1. HfSiO4 (I4_1/amd, No. 141), substitutional antimony impurity at the hafnium site (SbHf), spin state with total moment 1 μB for defect charge 0 and 0 μB for defect charge -1: DD-r2SCAN (remark: one charge is never the lowest (negative U)) E(0/-) - E_VBM 3.94 eV, E_CBM - E(0/-) 4.65 eV
2. In substitutional at the S site of freestanding single-layer 1T-SnS2: dielectric-dependent range-separated hybrid r2SCAN (remark: the same atoms are lower as another defect; such values missed their lab check) E(+/0) - E_VBM 2.28 eV, E_CBM - E(+/0) 1.30 eV, (+1/0) transition level referenced to vacuum -5.74 eV, E(0/-) - E_VBM 2.74 eV, E_CBM - E(0/-) 0.85 eV, (0/-1) transition level referenced to vacuum -5.29 eV
3. α-GaN, defect pair of a substitutional boron impurity at the gallium site and a substitutional beryllium impurity at the gallium site (BGa–BeGa), spin state with total moment 1 μB for defect charge 0 and 0 μB for defect charge -1: DD-r2SCAN (remark: the pair isn't bound at some charges) E(0/-) - E_VBM 1.26 eV, E_CBM - E(0/-) 2.43 eV
4. tetragonal rutile SnO2, substitutional iron impurity at the tin site (FeSn), minimum-energy configuration at every charge state: DD-r2SCAN (remark: not checked against measurements) E(+/0) - E_VBM 0.95 eV, pressure derivative of the (+1/0) level position above the valence-band maximum 26 meV/GPa, pressure coefficient of the depth of the (+1/0) charge transition level below the conduction band edge 28 meV/GPa
5. CuAu-ordered AlGaAs2, substitutional rhenium impurity at the aluminum site (ReAl), ordered alloy: DD-RSH-CAM (remark: spin-orbit coupling matters here, and is left out; less sure for a partly filled d or f shell; a charge may not be stable) E(2+/+) - E_VBM 0.11 eV, E_CBM - E(2+/+) 1.90 eV
6. wurtzite AlN (P63mc), Re on Al's site, net spin 4 μB at charge 0 and 5 μB at charge -1, in a metastable form at charge 0: r2SCAN (remark: this method missed its lab check) E(0/-) - E_VBM 3.48 eV, E_CBM - E(0/-) 1.42 eV
7. luzonite AlGa3As4 (P-43m, No. 215), substitutional tellurium impurity at the arsenic site (TeAs), ordered alloy: HSE06 + a hydrogenic model with r2SCAN's band mass (remark: this method missed its lab check) E(+/0) - E_VBM 1.67 eV, E_CBM - E(+/0) 0.00 eV
8. S on Mo's site in free-standing monolayer MoS2 (2H) under 4% biaxial tension: HSE06 (remark: a charge is only barely stable; such values missed their lab check) E(0/-) - E_VBM 1.19 eV, E_CBM - E(0/-) 0.10 eV, (0/-1) transition level referenced to vacuum -4.97 eV